Computed values

formula; symmetry; system; theory; remark; result
B2 RhAl; Pm-3m; -; r2SCAN+rVV10; -; near-Fermi-level density of states (DOS, window half-width ≈ 0.4 eV) 0.309 states/eV per atom
ZrTe3; P2_1/m; -; LDA; -; near-Fermi-level density of states (DOS, window half-width ≈ 0.4 eV) 0.326 states/eV per atom
FrRbSe4; C2/m; -; SG4; -; near-Fermi-level density of states (DOS, window half-width ≈ 0.4 eV) 0.424 states/eV per atom
AgMnCdAlO4; I-4; -; PBEsol+SOC; -; "near-Fermi-level density of states (DOS, window half-width ≈ 0.4 eV) 0.351 states/eV per atom; maximum local spin moment 4.289 μ_B; largest orbital moment magnitude on any atom 0.007 μ_B"
1T-NbTe2; -; -; rSCAN; -; near-Fermi-level density of states (DOS, window half-width ≈ 0.4 eV) 0.579 states/eV per atom
MnAg3S4; I-42m; -; GGA-PBEsol; -; "near-Fermi-level density of states (DOS, window half-width ≈ 0.4 eV) 0.379 states/eV per atom; spin polarization near EF 53.14 %; G_Hill 10.86 GPa; modulus of elasticity (Hill average) 31.01 GPa; c11 88.05 GPa; c12 70.21 GPa"
La4Au2Zn5Ag; Fmm2; -; GGA-PBEsol; -; "near-Fermi-level density of states (DOS, window half-width ≈ 0.4 eV) 0.777 states/eV per atom; Γ-point frequency of the computational cell's topmost phonon branch 181.5 cm^-1"
Lu2Pt2Al; C2/m; -; r²SCAN; -; near-Fermi-level density of states (DOS, window half-width ≈ 0.4 eV) 0.582 states/eV per atom
CaMgRh2O2; Fmmm; -; LDA; -; near-Fermi-level density of states (DOS, window half-width ≈ 0.4 eV) 0.695 states/eV per atom
TiMoN2; P312; -; HSE06; -; near-Fermi-level density of states (DOS, window half-width ≈ 0.4 eV) 0.233 states/eV per atom
Sc4Zr2ZnGaC2; I4/mmm; -; r²SCAN; -; "near-Fermi-level density of states (DOS, window half-width ≈ 0.4 eV) 0.344 states/eV per atom; Γ-point frequency of the computational cell's topmost phonon branch 575.4 cm^-1"
MgGaN; P4/nmm; -; HSE06; -; near-Fermi-level density of states (DOS, window half-width ≈ 0.4 eV) 0.056 states/eV per atom
Ba3Lu2O7; I4/mmm; 6 GPa; r²SCAN; -; near-Fermi-level density of states (DOS, window half-width ≈ 0.4 eV) 0.735 states/eV per atom
SnPb4Si3; Amm2; -; r²SCAN; -; "near-Fermi-level density of states (DOS, window half-width ≈ 0.4 eV) 0.367 states/eV per atom; Γ-point frequency of the computational cell's topmost phonon branch 434.9 cm^-1"
Sc6Si2TeSe3; C2; -; GGA-PBEsol; doubtful: it relaxed to a cell whose proportions differ from the given one's by over 8%; "near-Fermi-level density of states (DOS, window half-width ≈ 0.4 eV) 0.366 states/eV per atom; G_Hill 52.21 GPa; modulus of elasticity (Hill average) 129.3 GPa; Γ-point frequency of the computational cell's topmost phonon branch 353.6 cm^-1; mixing enthalpy with respect to Immm Sc3SiSe2 and Immm Sc3SiTe2 12.10 meV/atom; Hill-averaged Poisson ratio 0.238"
NbSi5C6; P3m1; -; HSE06; -; near-Fermi-level density of states (DOS, window half-width ≈ 0.4 eV) 0.145 states/eV per atom